DFT results

| Formula | Symmetry | System | Functional | Remark | Result | experiment |
|---|---|---|---|---|---|---|
| Ge1 In5 S1 Se3 | Cm, No. 8 | - | DFT-r2SCAN | - | mean atomic volume 24.0 A^3/atom | - |
| As2 Pd4 Sc1(001) slab | P4$_2$/mnm, No. 136 | 6.0 Å slab | DFT-HSE06 | doubtful: it includes the strain energy of another functional's geometry | surface formation energy 1.15 J/m² | - |
| Sn3 Ti5 | P6$_3$/mcm, No. 193 | Mn incorporated on the Ti sublattice (Mn$_{\mathrm{Ti}}$) (15-fold site), 1 of 20 replaced | DFT-r2SCAN | - | DOS within ~0.4 eV of E$_F$ 0.795 states/eV per atom; DOS spin polarization near E$_F$ 2.60 %; total magnetic moment per cell 4.147 μB; highest spin moment of any atom 4.094 μB | - |
| MgInBi | F-43m | - | WC | - | calculated ε(lowest unoccupied) − ε(highest occupied) 0.057 eV | - |
| Cd1 Cl1 I1 | P2$_1$/m, No. 11 | sheet, 2 ML | r2SCAN+D3(BJ) | - | cleavage energy E$_{cl}$ 0.17 J/m² | - |
| cubic InP | F$\bar{4}$3m, No. 216 | - | DFT-r2SCAN | - | bulk modulus 68 GPa | bulk modulus 71.1 GPa (zincblende, single crystal, 300 K, from measured elastic constants, ultrasonic wave velocities) |
| L21 MnCu$_2$Al | - | - | BEEF-vdW | - | DOS within ~0.4 eV of E$_F$ 0.376 states/eV per atom; DOS spin polarization near E$_F$ -13.58 %; highest spin moment of any atom 3.519 μB | ordered moment 4 μB (Heusler, for Mn) |
| Br4 Cr1 Li1 | P2/m, No. 10 | sheet, 1-layer | LDA+U | - | magnetic moment per atom 0.50 μB/atom | - |
| MgCd5Te6 | R3 | neutral Te vacancy (site 1 of 4), 24-atom cell | HISS | - | calculated widest band gap in the vicinity of the Fermi level 1.917 eV; calculated ε(lowest unoccupied) − ε(highest occupied) 1.917 eV | - |
| Br2 Co1 Rh1 Te2 | Pm, No. 6 | - | LDA+U | doubtful | hole conductivity effective mass (directional harmonic mean) 1.051 m0 | - |
| Ba1 Co1 O3(100) slab | Cmcm, No. 63 | 8.5 Å slab | DFT-PBEsol | - | surface formation energy 0.59 J/m² | - |
| C5 Ti2 V1 Zr2 | R$\bar{3}$m, No. 166 | B incorporated on the C sublattice (B$_{\mathrm{C}}$) (next to 3 Ti and 3 Zr), 1 of 20 replaced | DFT-r2SCAN | - | a 3.164 Å; c-axis lattice parameter 38.44 Å; average of the 6 shortest interatomic distances from the doping site 2.290 Å; atomic volume change ΔΩ/Ω$_0$ 0.550 % | - |
| S1 Se1 Si1 | Cmmm, No. 65 | I incorporated on the Se sublattice (I$_{\mathrm{Se}}$), 1 of 16 replaced | r2SCAN+D3(BJ) | - | a 8.520 Å; lattice parameter b 9.912 Å; c-axis lattice parameter 3.574 Å; average of the 2 shortest interatomic distances from the doping site 2.604 Å; atomic volume change ΔΩ/Ω$_0$ 1.644 % | - |
| Al3 La1 Pt2 | P6/mmm, No. 191 | neutral vacancy on the Pt sublattice (V$_{\mathrm{Pt}}$), 36-site supercell | DFT-r2SCAN | - | DOS within ~0.4 eV of E$_F$ 0.484 states/eV per atom | - |
| Cs2InCrI5Cl | I4mm | - | DFT-HSE06 | not the ground state | highest spin moment of any atom 3.126 μB | - |
| Ga2 Ni2 Sr1 | - | (001) film, ~9 Å thick, indexed on the ordered crystal's axes, outermost Ni replaced by Rh | DFT-PBEsol | - | vacuum work function 3.65 eV | - |
| Co1 Fe4 Mn2 Ni2 Pd3 | Pmm2, No. 25 | - | HSE03 | - | calculated VBM–CBM gap 0.00 eV | - |
| AgCu3Au4Sn4 | C2/m | (010) surface, 19.6 Å film | HISS | doubtful: the k-mesh, or the interpolation on it, may be too coarse | DOS within ~0.2 eV of E$_F$ 0.360 states/eV per atom | - |
| As4 Nb1 Te4 V3 | C2, No. 5 | - | PET-OMat-S (machine-learned potential) | - | ΔE$_f$ -0.36 eV/atom | - |
| ZrTiSe4 | C2/m | neutral Se vacancy (next to 2 Ti and 1 Zr), 36-atom cell | rVV10 | - | DOS within ~0.4 eV of E$_F$ 0.435 states/eV per atom | - |
| SrMgPt2Zn | I-4m2 | - | r2SCAN+SOC | doubtful: it includes the strain energy of another functional's geometry | ΔE$_f$ -0.77 eV/atom | - |
| Ga1 Pt6 Ta1 | P4/mmm, No. 123 | neutral vacancy on the Pt sublattice (V$_{\mathrm{Pt}}$) (next to 4 Ga and 8 Pt), 32-site supercell | DFT (LDA) | - | DOS within ~0.4 eV of E$_F$ 0.350 states/eV per atom | - |
| Nb1 Ni1 Rh1(100) slab | Amm2, No. 38 | 5.8 Å slab | DFT-HSE06 | - | DOS within ~0.2 eV of E$_F$ 0.349 states/eV per atom | - |
| Ag3SiTe4 | Pmn21 | neutral Ag vacancy (site 1 of 2), 32-atom cell, from the pure elements | DFT-HSE06 | doubtful: it includes the strain energy of another functional's geometry | E$_{form}$ 0.95 eV | - |
| HfSe3 | P21/m | Be substituting for Se (site 3 of 3), 1 in 24 | r2SCAN+D3(BJ) | doubtful | ΔE$_{sub}$ 1.88 eV | - |
| Hf1 Mo4 N4 Ti3 | I4mm, No. 107 | - | DFT-PBEsol | - | DOS within ~0.4 eV of E$_F$ 0.532 states/eV per atom; modulus of rigidity (Hill average) 142.8 GPa; E$_{Hill}$ 363.6 GPa; maximum phonon frequency at Γ (simulation cell) 662.6 1/cm; ΔE$_{mix}$ vs. P4/nmm HfMoN and P4/nmm TiMoN 19.80 meV atom⁻¹; VRH Poisson's ratio 0.273 | - |
| cubic RbMgCl$_3$ | - | Sb incorporated on the Mg sublattice (Sb$_{\mathrm{Mg}}$), 1 of 7 replaced | HISS | - | total magnetic moment per cell 1 μB | - |
| chalcopyrite CdGeP$_2$ | - | vanadium incorporated on the Cd sublattice, 25% V doping | DFT-r2SCAN | - | calculated widest band gap in the vicinity of the Fermi level 0.228 eV; calculated ε(lowest unoccupied) − ε(highest occupied) 0.000 eV | undoped CdGeP2 (I-42d): band gap 1.8 eV (0 K) |
| Co7 Ge6 Ti4 | Im$\bar{3}$m, No. 229 | Li incorporated on the Co sublattice (Li$_{\mathrm{Co}}$) (6-fold site), 1 of 14 replaced | DFT-r2SCAN | - | a 7.629 Å; average of the 6 shortest interatomic distances from the doping site 2.449 Å; atomic volume change ΔΩ/Ω$_0$ 1.445 % | - |
| Al10 Cu2 Mo1 W3 | P4/mmm, No. 123 | Ge incorporated on the Al sublattice (Ge$_{\mathrm{Al}}$) (next to 6 Al, 2 Cu, 1 Mo and 3 W), 1 of 20 replaced | DFT-HSE06 | - | DOS within ~0.4 eV of E$_F$ 0.129 states/eV per atom | - |
| In3 Mn1 Zr1 | P2/m, No. 10 | - | DFT-r2SCAN | not the ground state | ΔE$_f$ -0.20 eV/atom | - |
| Ag1 Cu4 In1 | F$\bar{4}$3m, No. 216 | neutral vacancy on the In sublattice (V$_{\mathrm{In}}$), 24 atoms per supercell, pure elements as reference | PET-OMat-S (machine-learned potential) | - | E$_{form}$ 1.52 eV | - |